Computed values

Compound; Case; Method; Remark; ¹⁷O quadrupole coupling constant (C_Q) [MHz]; EFG asymmetry parameter η
amorphous InGaZnO4 of low density (5.24 g/cm³); "O atom (bonded to 2 In, 1 Ga and 1 Zn; 3.97 Å from the defect) at interstitial H (charge +1; as a hydroxyl; nearest metals Zn at 2.5 Å, Zn at 2.6 Å, Zn at 2.6 Å, In at 2.7 Å and In at 3.2 Å)"; r2SCAN; "such values missed their lab check; a learned potential made the glass; includes a lasting rearrangement of the glass"; 3.74; 0.28